DFT results

* near-interfacial V_O defect with one S atom added, a-SiO2 on a-InGaZnO4, model #2, 0.4 Å into the amorphous SiO2 from interface 1: HSE06 (remark: one site in one model; this method missed its lab check) A_iso(33S) of the atom with the highest spin population, q = +3 16.8 MHz